DFT results

Within DFT-HSE06, Hf2ZrTiO8 (Cmm2) (-3% uniaxial strain along [100]) is found to have a calculated energy gap of 4.2 eV.

SnGe$_5$Si$_2$ (P3m1, no. 156) (P3m1 ordering, 20% unlike pairs) was studied in AM05, where its average volume per atom equals 24 Å³/atom.

Ga$_3$AlB$_2$P$_6$ (Cm, no. 8) was studied in PET-MAD-S 1.6 (machine-learned potential), where its average volume per atom equals 17 Å³/atom.

Within DFT-PBEsol, NaBiPI (R3m, no. 160) is found to have a ρ of 5.644 g/cm3, an average nearest-neighbor distance ⟨d$_{NN}$⟩ of 2.916 Å, a unit cell dimension a of 4.128 Å, a unit cell dimension c of 23.32 Å and a mean Na-site bond distance (CN = 6) of 3.080 Å.

Within DFT-PBEsol, the molybdenum arsenide Mo$_5$As$_4$ (I4/m, no. 87) (applied [100]–[001] shear of +1.12%) is found to have an average nearest-neighbor distance ⟨d$_{NN}$⟩ of 2.512 Å, a shortest bond length from Mo to its first coordination sphere of 2.480 Å and a maximum distance from Mo to its first-shell neighbors of 2.795 Å.

the cesium gallium vanadium arsenide Cs$_4$GaVAs$_4$ (I222, no. 23) (-1.2% biaxial strain parallel to (010)) was studied in DFT-PBEsol, where its net magnetic moment μ equals 0.0 μB/atom.

Within vdW-DF-cx, AuZn2 (I4/mmm) (+2.25% uniaxial strain along [110]) is found to have a mean density of states in a window of roughly ±0.2 eV centred on E$_F$ of 0.240 states/eV per atom and an average band velocity magnitude at E$_F$ of 12.11 10⁵ m/s.

the magnesium mercury sulfide MgHgS$_2$ (P-4m2, no. 115) (-2.4% biaxial strain parallel to (001)) was studied in DFT-PBE, where its energy relative to the unstrained structure equals 4.610 meV/atom and its ⟨σ$_∥$⟩ (tension positive) equals -1.216 GPa.